formula  symmetry  functional  density of states within about 0.4 eV of the Fermi level [states/eV per atom]
LaScZnIn  P42/mmc  TM  0.880